First-principles data

[LAK on r2SCAN geometries] amorphous oxide of In and Zn in the atomic ratio 2:1, In atom (bonded to 5 O at 2.12 to 2.22 Å), defect-free, quenched sample 4 (remark: such values missed their lab check, which had only other elements; a learned potential made the glass): ¹¹⁵In nuclear quadrupole coupling constant (C_Q) = 244 MHz
[LAK on r2SCAN geometries] amorphous oxide of In and Zn in the atomic ratio 5:1, In atom (bonded to 5 O; to 6 O without the defect; 3.76 Å from the defect) at an O vacancy (charge +2; the missing O was bonded to 2 In and 1 Zn; nearest metals Zn at 2.1 Å, In at 2.5 Å, In at 2.5 Å, Zn at 2.6 Å and In at 3.4 Å) (remark: such values missed their lab check, which had only other elements; a learned potential made the glass): ¹¹⁵In nuclear quadrupole coupling constant (C_Q) = 239 MHz
[r²SCAN] amorphous In2O3, In atom (neighbours O at 2.04, 2.14, 2.18, 2.21 and 2.45 Å; H at 1.87 Å; nearest metal In at 3.27 Å; 1.87 Å from the defect) at an O vacancy holding one H (charge -1; as H on metal; the missing O was bonded to 3 In; nearest metals In at 1.7 Å, In at 1.9 Å, In at 2.2 Å, In at 3.3 Å and In at 3.7 Å) (remark: such values missed their lab check, which had only other elements; a learned potential made the glass; the structure isn't a minimum in HSE06; it may ionize in a larger cell; metals trap two of the electrons, and in HSE06 such forms are almost never as stable as charge +1): ¹¹⁵In nuclear quadrupole coupling constant (C_Q) = 300 MHz, quadrupole asymmetry parameter η = 0.74
[LAK on r2SCAN geometries] amorphous oxide of In and Ga in the atomic ratio 2:1, In atom (bonded to 6 O; 2.51 Å from the defect) at interstitial H (charge -1; as a hydroxyl; nearest metals Ga at 2.3 Å, In at 2.4 Å, In at 2.5 Å, In at 2.7 Å and In at 2.8 Å) (remark: such values missed their lab check, which had only other elements; a learned potential made the glass; it may ionize in a larger cell; metals trap two of the electrons, and in HSE06 such forms are almost never as stable as charge +1): ¹¹⁵In nuclear quadrupole coupling constant (C_Q) = 248 MHz
[r²SCAN] amorphous oxide of In and Ga in the atomic ratio 3:1, In atom (with a share of the trapped electrons; neighbours O at 2.04, 2.10, 2.12, 2.24 and 2.37 Å; nearest metal Ga at 3.12 Å; 2.25 Å from the defect) at an O vacancy (charge 0; the missing O was bonded to 2 In and 2 Ga; nearest metals Ga at 1.7 Å, In at 2.3 Å, Ga at 2.4 Å, In at 2.5 Å and Ga at 3.5 Å) (remark: such values missed their lab check, which had only other elements; a learned potential made the glass; the structure isn't a minimum in HSE06; it may ionize in a larger cell): ¹¹⁵In nuclear quadrupole coupling constant (C_Q) = -293 MHz, quadrupole asymmetry parameter η = 0.34